## vanadium ruthenium nickel silicide (VRuNiSi3) [#160]
DFT-r2SCAN results
volume: 14.2 Å³/atom

## intermetallic FeNi [#166]
PBEsol+DMFT results
theoretical band gap: 0.00 eV

## β-lithium nitride, under +3% shear between [11-20] and [1-100]
GLLB-SC results
mean electron mass: 0.43 m_e

## copper indium diselenide (CuInSe2) [#166], ε_biax = +3% in the (0001) plane, all other strains zero
MACE-MPA-0 (machine-learned potential) results
energy relative to the unstrained cell: 16.65 meV/atom
mean in-plane stress, positive in tension: 3.993 GPa

## intermetallic La2Y4Li5Cd [#139]
vdW-DF2 results
remark: doubtful: it includes the strain energy of another functional's geometry
energy of formation: 0.02 eV/atom

## rubidium potassium copper antimonide (RbK2Cu3Sb2) [#166]
DFT-PBEsol results
hole mass (harmonic mean over directions): 0.573 m_e
shear modulus (Hill average): 12.16 GPa
Young's modulus (Hill average): 30.89 GPa
elastic constant C11: 37.75 GPa
elastic constant C12: 13.79 GPa

## intermetallic Sc6IrCo5 [#65], +1.5% [001] uniaxial strain
DFT-PBEsol results
lattice constant a: 4.361 Å
lattice constant b: 13.07 Å
lattice constant c: 6.279 Å
density: 7.022 g/cm³
mean distance to the nearest neighbour: 2.666 Å
shortest distance from Sc to its first shell of neighbours: 2.659 Å

## Ti4CrC2N3 [#160]
PET-OMat-S (machine-learned potential) results
energy of formation: -1.17 eV/atom